Q: What does PBEsol on r²SCAN+rVV10 geometries give for a free-standing (110) slab of monoclinic (P21/c) ZrO2 with 8 cation layers (each surface carrying 2 added H2O per 39 Å²) (remark: the same calculation in r2SCAN+rVV10 missed its lab check)?
A: The surface energy γ (mean of both faces, relative to the crystal and free H2O at 0 K) is 0.11 J/m^2 and the ΔE_ads per H2O vs. the bare slab (exothermic if negative) is -1.513 eV.

Q: What does PBE0-D3(BJ)/SMD//B3LYP-D4 give for the aqueous exchange reaction with reactants CH3COOH + Sn(OH)3(OSn(OH)3) and products Sn(OH)3(OC(O)(CH3)) + Sn(OH)4 (un-ionized molecules at 1 M in pure water, without explicit solvation) (remark: checked against only a few measurements)?
A: The G(products) − G(reactants) at 25 °C is 12.0 kJ mol⁻¹.

Task: estimate the ωB97M-V//ωB97X-D3(BJ) result for the reactant complex (RC) for the abstraction ScCl3(g) + SiH3(g) → ScCl2(g) + SiH3Cl(g) (multiplicity = 2) (remark: not checked against measurements).
Answer: relative enthalpy ΔH at 298 K (isolated reactants taken as zero) -41.8 kJ mol⁻¹

Q: What does transition-state theory on r²SCAN+rVV10 give for the reaction Mo(NMe2)4 → C8H23MoN4* + H* (by C-H scission, on the surface's metal atoms; Mo(NMe2)4 = tetrakis(dimethylamido)molybdenum) at a full inhibitor layer of aniline (bound by aniline → C6H6N* + ½ H2; 4.5 per nm²) on bare (100) face of TiN (supercell area 1.78 nm², p_gas = 10 Pa) (remark: not checked against measurements; from a constrained structure, not a true saddle; its electronic state is in doubt; the final products' energy is unknown; the inhibitors move aside, over an unknown barrier; with estimated vibrations)?
A: The log10 of the site-normalised net rate (s⁻¹) at 150 °C, parallel reactions not considered is -50.0, the log10 of the site-normalised net rate (s⁻¹) at 250 °C, parallel reactions not considered is -41.7 and the log10 of the site-normalised net rate (s⁻¹) at 350 °C, parallel reactions not considered is -36.1.

Task: estimate the transition-state theory on optB88-vdW//r²SCAN+rVV10 result for the reaction HfCpCl3 → Hf(C5H5)Cl2* + Cl* (with one of the surface's OH pulled off it and onto the Hf, so that the unit has no bond to the surface; HfCpCl3 = trichloro(cyclopentadienyl)hafnium) on native copper oxide modeled as Cu2O(100) with 5.6 bridging OH nm⁻² (supercell area 1.43 nm², p_gas = 10 Pa) (remark: r2SCAN+rVV10 missed its lab check on sticking probabilities; a product has no bond to the surface, and might desorb; an approximate top, which may be no true saddle; includes a rearrangement of the surface; the product can fall back, so it assumes a further step that takes 1 s; with estimated vibrations).
Answer: log10 of the site-normalised net rate (s⁻¹) at 150 °C, parallel reactions not considered 1.6, log10 of the site-normalised net rate (s⁻¹) at 250 °C, parallel reactions not considered -1.2, log10 of the site-normalised net rate (s⁻¹) at 350 °C, parallel reactions not considered -3.2 and log10 of the site-normalised net rate (s⁻¹) at 450 °C, parallel reactions not considered -4.6

Task: estimate the HSE06 on r²SCAN+rVV10 geometries result for HfO2 + 12.5 at.% Ce (cation basis), orthorhombic Pbca, antipolar (cell and ions relaxed to zero stress, single Hf28Ce4O64 SQS cell) (remark: not checked against measurements).
Answer: energy relative to the polar orthorhombic Pca2_1 phase -3.3 meV per formula unit

Q: What does ωB97X-D3(BJ) give for the gas-phase addition VOCl3 + NH3 → V(NH2)(OH)Cl3?
A: The entropy change from separated reactants to the transition state on the singlet potential energy surface at 298 K and 1 bar is -151.2 J/(mol K) and the ΔZPVE from the separated reactants to the singlet TS is -2.6 kJ mol⁻¹.

Task: estimate the r²SCAN ΔSCF on r²SCAN+rVV10 geometries result for a C atom (bonded to 3 H and N) of intact adsorbed HNEtMe on bare (110) face of NiAl (at a coverage of 1.08/nm²) (remark: not checked against measurements).
Answer: initial-state part of the C 1s shift (relative to C bonded to 3 H and N in gaseous HNEtMe, after adding the adsorbate-free surface's work function) 1.71 eV

Q: What does HSE06 + Boltzmann transport with a constant mean free path give for TaOsTe4 [Pmn2_1] (r²SCAN geometry, a < b < c setting) (remark: the same calculation in r2SCAN missed its lab check; without dispersion, so weakly bound layers or chains may lie too far apart; so anisotropic that a polycrystal's value can lie far from the mean)?
A: The Hall carrier concentration n_H at 295 K (from the magnitude of the mean R_H) is 0.123 ×10²² cm⁻³ and the Hall mobility at 295 K divided by the mean free path in nm is 7.86 cm²/(V s).

Q: What does LAK on r²SCAN geometries give for a Zn atom (bonded to 4 O at 1.92 to 2.01 Å) in amorphous oxide with a metal composition of In:Ga:Zn = 1:1:2 (quenched, defect-free, sample ID 2) (remark: such values missed their lab check; a learned potential made the glass)?
A: The ⁶⁷Zn NQCC (C_Q) is 21.4 MHz.

Task: estimate the DFT (r2SCAN) result for an O atom (bonded to 1 In and 3 Zn; 3.00 Å from the defect) at interstitial H (charge -1; as a hydroxyl; nearest metals Zn at 2.4 Å, Zn at 2.5 Å, Ga at 2.5 Å, Ga at 2.8 Å and In at 3.2 Å) in amorphous oxide with a metal composition of In:Ga:Zn = 1:1:4 (remark: not checked against measurements; a learned potential made the glass; it may ionize in a larger cell; metals trap two of the electrons, and in HSE06 such forms are almost never as stable as charge +1; includes a lasting rearrangement of the glass; without the cell's charged background, about 0.2 eV higher per unit of positive charge; with the core hole its sign may differ).
Answer: initial-state O 1s core-level binding energy shift relative to the O average in the defect-free film -0.23 eV and initial-state O 1s core-level binding energy shift relative to the same atom in the defect-free structure -0.07 eV

Task: estimate the rev-vdW-DF2 result for SiCl2CH2CHCH2* dissociation to SiClCH2CHCH2* + Cl* on Ni-terminated δ-Ni2Si(100) (cell axes ordered b < a < c).
Answer: TS Si···Cl distance (bond cleavage) 2.98 Å, transition-state imaginary-mode wavenumber with immobile slab atoms, sign dropped 74 cm-1, net Bader charge of the adsorbate at the transition state -0.19 e and ZPVE correction to the forward barrier height -0.02 eV

Task: estimate the r²SCAN ΔSCF on r²SCAN+rVV10 geometries result for a C atom (in C5H5; bonded to H and 2 C, and to Mo of the surface) of the adsorbed product of the step RuCp2 → Ru(C5H5)* + C5H5* on clean (110) surface of molybdenum (at a coverage of 0.89/nm²) (remark: not checked against measurements; the product may have lower forms).
Answer: C 1s core-level shift (CLS) referenced to C with one H, 2 C and one Ru as neighbors in the free ruthenocene molecule, with the adsorbate-free substrate's work function added -1.40 eV, initial-state part of the C 1s shift (relative to C bonded to H, 2 C and Ru in gaseous RuCp2, after adding the adsorbate-free surface's work function) 1.25 eV and final-state (screening) part of the C 1s shift (relative to C bonded to H, 2 C and Ru in gaseous RuCp2, after adding the adsorbate-free surface's work function) -2.65 eV

Q: What does PBE0-D3(BJ)//ωB97X-D3(BJ) give for the gas-phase ion-pair formation e⁻ + TiF4(OH2) → TiF4⁻ + H2O⁺ + e⁻ (remark: not checked against measurements)?
A: The thermodynamic energy threshold E_thr at 0 K is 11.27 eV.

Q: What does DFT (r2SCAN) give for wurtzite Al0.67Sc0.33N doped with 16.7% La on the cation sites (film orientation (0001), -2% biaxial strain, Al24Sc16La8N48 simulation cell, one quasi-random structure) (remark: not checked against measurements)?
A: The ε_⊥^S (static, E ⊥ c) is 13.71 and the clamped static relative permittivity along the c axis is 16.12.

Task: estimate the hybrid DFT (HSE06) result for a missing Zr atom in zircon-type ZrSiO4 (charge -3, spin 1/2, about Cs symmetry, nucleus: O with 1 Si at 1.61 Å and 2 Zr at 2.15 to 2.30 Å, 2.73 Å from the atom with the most spin, mean of 2 alike) (remark: this charge is never the stable one; the state is in doubt).
Answer: ¹⁷O principal hyperfine coupling constant (smallest in magnitude) 3.06 MHz, ¹⁷O HFC principal value A_ii (second largest in magnitude) 3.25 MHz, ¹⁷O A-tensor eigenvalue of largest magnitude -9.95 MHz and core-polarisation term of the isotropic ¹⁷O HFCC 3.38 MHz